Computed values

Calculations on a Br atom (in Br4Hf; bonded to Hf, and to 3 W of the surface; one of 2 alike) of reacted HfBr4 (split into Br2Hf (on W) and 2 × Br (on W)) on uncovered (110) face of tungsten (adsorbate coverage of 0.88 per nm²) with RPBE ΔSCF on r2SCAN+rVV10 geometries (remark: its lab check passed, but had no case like this; other products may be lower) yield a Br 3d5/2 BE (vs. E_F, one-point calibration to experiment) of 70.02 eV.
With RPBE ΔSCF on r2SCAN+rVV10 geometries, we obtain for a Br atom (bonded to Hf, and to Ti of the surface; one of 4 alike) of intact adsorbed HfBr4 on clean TiN(100) surface (adsorbate coverage of 0.86 per nm²) (remark: its lab check passed, but had no case like this) a Br 3d5/2 BE (vs. E_F, one-point calibration to experiment) of 69.91 eV.
With RPBE ΔSCF on r2SCAN+rVV10 geometries, we obtain for a Br atom (bonded to Si, and to Ru of the surface; one of 2 alike) of intact adsorbed SiBr4 on clean RuAl(110) surface (adsorbate coverage of 1.00 per nm²) (remark: its lab check passed, but had no case like this; at best metastable, as a reacted form is lower) a Br 3d5/2 BE (vs. E_F, one-point calibration to experiment) of 70.41 eV.
With r2SCAN ΔSCF on r2SCAN+rVV10 geometries, we obtain for a Br atom (bonded to Si of the surface) of reacted TiBr4 (split into Br3Ti (on Si) and Br (on Si)) on unpassivated silicon (100) in the p(2×2) tilted-dimer structure (adsorbate coverage of 0.85 per nm²) (remark: its lab check passed, but had no case like this; other products may be lower) a Br 3d5/2 BE (vs. E_vac of the adsorbate-free surface, one-point calibration to experiment) of 73.97 eV.